First-principles data

Formula	Symmetry	Method	Remark	Result
Pb2Sb2STe4	R3m	rVV10	without LO-TO splitting	top optical phonon 192 cm⁻¹
Al₃NO₃	R3̄m	PBEsol	-	energy of formation -2.6 eV per atom
Sn3Zn3Te5Se	Cm	r2SCAN+rVV10	doubtful: the gap is so narrow that the bands may be inverted	hole mass (harmonic mean over directions) 0.211 m_e
V2IrRh5	I4/mmm	PBEsol	-	volume 13 Å³ per atom